SnAg2In (Fm-3m) (at 12 GPa) was studied in LDA, where its density of states N(E) averaged over approximately E_F ± 0.2 eV equals 0.414 states/eV per atom and its mean carrier speed at the Fermi energy equals 11.40 10⁵ m/s.

MgAgZnSn (F-43m) was studied in optB88-vdW, where its density of states N(E) averaged over approximately E_F ± 0.2 eV equals 0.461 states/eV per atom and its mean carrier speed at the Fermi energy equals 10.53 10⁵ m/s.

orthorhombic TaTiW2 (Pmmm, #47) was studied in vdW-DF, where its density of states N(E) averaged over approximately E_F ± 0.2 eV equals 1.308 states/eV per atom and its mean carrier speed at the Fermi energy equals 4.256 10⁵ m/s.

Within WC, monoclinic MoTiCr2N4 (P2/m, #10) (with the lattice vectors of HfTiCr2N4) is found to have a density of states N(E) averaged over approximately E_F ± 0.2 eV of 0.511 states/eV per atom, a spin polarisation near the Fermi level of 24.69 % and a highest spin magnetic moment among all atomic sites of 2.424 μ_B.